- a free-standing (001) film of 6 cation layers cut from polar orthorhombic (Pca21) HfO2, polar axis c, with 1 HF taken up on each face per 26 Å² cell, faces named by its polarization as cut: LDA on r2SCAN+rVV10 geometries (remark: not checked against measurements) parent-crystal ΔE vs. bulk monoclinic (P21/c) 48.6 meV per cation